Computed values

At the DFT-PBEsol level, Nb3Ni2Si (Fd-3m) shows a heat of formation of -0.4 eV atom⁻¹.
According to DFT-r2SCAN, the hydrogen interstitial (H_i) in Tc9Al8Ge10 (Pmm2, #25) has a binding energy for single-H insertion of -1.06 eV, a relaxation volume of one H interstitial of 3.5 Å^3 and a ΔM_tot of the cell on adding one H atom of 0.00 Bohr magnetons.
At the DFT-r2SCAN level, a (0001)-oriented surface of RbSc(CO3)2 (R-3, #148) (remark: may be polar) shows a surface formation energy of 1.0 J/m2.
At the G0W0 with spin-orbit coupling level, Li2TlMgSbSe4 (R3m, #160) shows a computed VBM–CBM gap of 1.1 eV.
At the r²SCANh level, NiGa16Sn7O40 (P1, #1) shows an atomic volume of 12 Å³ per atom.
At the DFT-r2SCAN level, the (100) surface of AcAl3 (Cmcm) shows a workfunction of 3.5 eV.
According to r²SCAN+rVV10, a neutral Se vacancy in Hg3CdSe4 (Pmn21) (Se-rich) has a formation enthalpy of 1.6 eV.
At the DFT-r2SCAN level, BaInI3 (P63/m, #176) shows a shear modulus of elasticity of 12 GPa and a Young's modulus of 30 GPa.
At the the study of a defect (r²SCAN+rVV10, along one configuration coordinate) level, a palladium substitutional on silver (Pd_Ag) in Li7Ag5Sc4Sn4O20 (C2/m, #12) shows a width of the acceptor-related luminescence band at room temperature of 0.43 eV and a defect electron-phonon coupling strength (Huang-Rhys S) of 7.2.
According to DFT-r2SCAN, MoGeSi (P4/nmm) has a heat of formation of -0.3 eV atom⁻¹.
According to DFT-HSE06, cadmium pyroborate (P-1, #2) has a computed minimum direct band gap of 4.38 eV.
According to DFT-r2SCAN, NbB3 (C2/c) has a volumetric mass density of 6.01 g/cm3, a decomposition energy ΔE_d (compound minus competing phases) of 95 meV per atom, an atomization energy per atom of 6.74 eV atom⁻¹ and a total density of states (TDOS) at E_F of 0.22 per eV per atom.